Crystal	System	Method	Remark	Result
low-density a-InGaZnO4 (ρ = 4.75 g/cm³)	O atom (bonded to 1 In and 2 Zn; 3.54 Å from the defect) at an O vacancy holding one H (charge -1; as H on metal; the missing O was bonded to 2 In and 1 Zn; nearest metals In at 1.4 Å, In at 2.4 Å, Zn at 2.6 Å, Ga at 3.1 Å and In at 3.7 Å)	r2SCAN meta-GGA	such values missed their lab check; a learned potential made the glass; metals trap two of the electrons, and in HSE06 such forms are almost never as stable as charge +1	quadrupole coupling C_Q of ¹⁷O -4.55 MHz; field-gradient asymmetry η 0.74
amorphous ternary oxide containing indium and gallium in a mole ratio of 1 to 2	O atom (bonded to 1 In and 2 Ga; 2.70 Å from the defect) at interstitial H (charge -1; as a hydroxyl; nearest metals Ga at 2.4 Å, In at 2.5 Å, In at 2.8 Å, Ga at 2.9 Å and Ga at 3.0 Å)	LAK on r2SCAN geometries	such values missed their lab check; a learned potential made the glass; it may ionize in a larger cell; metals trap two of the electrons, and in HSE06 such forms are almost never as stable as charge +1	quadrupole coupling C_Q of ¹⁷O 5.07 MHz
amorphous 2:1:2 indium-gallium-zinc oxide	O atom (bonded to 2 In and 2 Zn; 3.19 Å from the defect) at an O vacancy holding one H (charge +1; as H on metal; the missing O was bonded to 2 In and 2 Zn; nearest metals In at 2.1 Å, In at 2.3 Å, Zn at 2.5 Å, Zn at 3.1 Å and In at 3.7 Å)	HSE06 on r2SCAN geometries	such values missed their lab check; a learned potential made the glass	quadrupole coupling C_Q of ¹⁷O 2.33 MHz
amorphous 1:2:1 indium-gallium-zinc oxide	O atom (bonded to 1 In and 2 Ga; to 1 In, 2 Ga and 1 Zn without the defect; 2.62 Å from the defect) at an O vacancy (charge +2; the missing O was bonded to 2 In and 1 Ga; nearest metals In at 2.4 Å, Ga at 2.6 Å, Ga at 2.8 Å, In at 3.0 Å and Ga at 3.2 Å)	LAK on r2SCAN geometries	such values missed their lab check; a learned potential made the glass	quadrupole coupling C_Q of ¹⁷O 4.00 MHz
amorphous In2O3	O atom (bonded to 4 In; 2.87 Å from the defect) at an O vacancy holding one H (charge +1; as H on metal; the missing O was bonded to 3 In; nearest metals In at 1.6 Å, In at 2.2 Å, In at 2.4 Å, In at 3.1 Å and In at 3.8 Å)	HSE06 on r2SCAN geometries	such values missed their lab check; a learned potential made the glass; includes a lasting rearrangement of the glass	quadrupole coupling C_Q of ¹⁷O 1.11 MHz
amorphous ternary oxide containing indium and zinc in a mole ratio of 1 to 1	O atom (bonded to 1 In and 2 Zn; 2.70 Å from the defect) at interstitial H (charge -1; as H on metal; nearest metals Zn at 1.6 Å, Zn at 1.8 Å, In at 2.6 Å, In at 2.8 Å and Zn at 3.2 Å)	LAK on r2SCAN geometries	such values missed their lab check; a learned potential made the glass; usually not the lowest form at this charge; includes a lasting rearrangement of the glass	quadrupole coupling C_Q of ¹⁷O 3.41 MHz
amorphous ternary oxide containing indium and gallium in a mole ratio of 3 to 1	O atom (bonded to 3 In at 2.07 to 2.25 Å), quenched sample no. 4, free of defects	r2SCAN with semicore states	such values missed their lab check; a learned potential made the glass	quadrupole coupling C_Q of ¹⁷O -3.22 MHz
amorphous In-Ga-Zn oxide (In:Ga:Zn = 2:3:1)	O atom (bonded to 2 In and 2 Ga; 3.67 Å from the defect) at interstitial H (charge -1; as a hydroxyl; nearest metals Ga at 2.5 Å, In at 2.5 Å, Ga at 2.6 Å, Ga at 3.0 Å and Ga at 3.0 Å)	LAK on r2SCAN geometries	such values missed their lab check; a learned potential made the glass; it may ionize in a larger cell; metals trap two of the electrons, and in HSE06 such forms are almost never as stable as charge +1	quadrupole coupling C_Q of ¹⁷O -2.38 MHz
non-crystalline Ga2O3	O atom (bonded to 3 Ga; 3.16 Å from the defect) at an O vacancy holding two H (charge +2; as one H on metal and a hydroxyl; the missing O was bonded to 3 Ga; nearest metals Ga at 1.8 Å, Ga at 1.8 Å, Ga at 2.6 Å, Ga at 3.1 Å and Ga at 3.5 Å)	r2SCAN meta-GGA	such values missed their lab check; a learned potential made the glass	quadrupole coupling C_Q of ¹⁷O 6.83 MHz; field-gradient asymmetry η 0.16
amorphous 5:1:3 indium-gallium-zinc oxide	O atom (bonded to 2 In, 1 Ga and 1 Zn; 3.52 Å from the defect) at an O vacancy (charge 0; the missing O was bonded to 4 In; nearest metals In at 1.8 Å, In at 2.2 Å, In at 2.3 Å, In at 2.5 Å and In at 3.7 Å)	HSE06 on r2SCAN geometries	such values missed their lab check; a learned potential made the glass	quadrupole coupling C_Q of ¹⁷O 2.20 MHz
amorphous 4:2:3 indium-gallium-zinc oxide	O atom (bonded to 1 In, 1 Ga and 1 Zn; 2.51 Å from the defect) at an O vacancy (charge +2; the missing O was bonded to 2 In, 1 Ga and 1 Zn; nearest metals Zn at 1.8 Å, Ga at 2.5 Å, In at 2.6 Å, In at 2.7 Å and Zn at 3.5 Å)	HSE06 on r2SCAN geometries	such values missed their lab check; a learned potential made the glass; the structure isn't a minimum in HSE06	quadrupole coupling C_Q of ¹⁷O 4.50 MHz
amorphous 1:1:4 indium-gallium-zinc oxide	O atom (bonded to 1 In, 1 Ga and 2 Zn at 1.86 to 2.46 Å), quenched sample no. 4, free of defects	r2SCAN with semicore states	such values missed their lab check; a learned potential made the glass	quadrupole coupling C_Q of ¹⁷O -3.06 MHz
amorphous 2:1:1 indium-gallium-zinc oxide	O atom (bonded to 3 In and 1 Ga; 3.15 Å from the defect) at an O vacancy holding one H (charge +1; as H on metal; the missing O was bonded to 2 Ga and 1 Zn; nearest metals Ga at 1.9 Å, Zn at 1.9 Å, Ga at 2.4 Å, Ga at 2.4 Å and Ga at 3.4 Å)	HSE06 on r2SCAN geometries	such values missed their lab check; a learned potential made the glass	quadrupole coupling C_Q of ¹⁷O -2.24 MHz
amorphous ternary oxide containing indium and gallium in a mole ratio of 2 to 1	O atom (bonded to 2 In and 2 Ga; to 3 In and 1 Ga without the defect; 2.69 Å from the defect) at interstitial H (charge +1; as a hydroxyl; nearest metals Ga at 2.3 Å, Ga at 2.5 Å, In at 2.7 Å, In at 3.1 Å and In at 3.3 Å)	HSE06 on r2SCAN geometries	such values missed their lab check; a learned potential made the glass; includes a lasting rearrangement of the glass	quadrupole coupling C_Q of ¹⁷O -1.83 MHz
amorphous In-Ga-Zn oxide (In:Ga:Zn = 1:3:2)	O atom (bonded to 2 Ga and 1 Zn; 2.93 Å from the defect) at an O vacancy holding one H (charge -1; as H on metal; the missing O was bonded to 1 In and 2 Ga; nearest metals Ga at 1.8 Å, Ga at 2.0 Å, Ga at 2.8 Å, In at 3.0 Å and Zn at 3.3 Å)	HSE06 on r2SCAN geometries	such values missed their lab check; a learned potential made the glass; metals trap two of the electrons, and in HSE06 such forms are almost never as stable as charge +1; includes a lasting rearrangement of the glass	quadrupole coupling C_Q of ¹⁷O 5.16 MHz
amorphous 1:3:6 indium-gallium-zinc oxide	O atom (bonded to 1 Ga and 3 Zn at 1.87 to 2.03 Å), quenched sample no. 4, free of defects	HSE06 on r2SCAN geometries	such values missed their lab check; a learned potential made the glass	quadrupole coupling C_Q of ¹⁷O -1.38 MHz